DFT results

Compound & Space group & Case & Method & Work function Φ [eV] \\
\hline
InMg5 & Amm2, #38 & (100) facet, thickness t = 6.5 Å & r²SCAN+SOC & 3.36 \\